Calculated properties

Task: estimate the r²SCAN result for Au2GaSn (space group P-6m2, hexagonal).
Answer: volume 20.9 Å³ per atom

Q: What does r²SCAN give for CaFe4As2 (space group P42/mnm)?
A: The volume is 15.6 Å³ per atom.

Q: What does r2SCAN+U+rVV10 give for Rb3Mn2F9 (space group R-3m, rhombohedral)?
A: The volume is 14.8 Å³ per atom.

Task: estimate the PBE result for Mg3W2B10 (space group Cmmm).
Answer: volume 8.9 Å³ per atom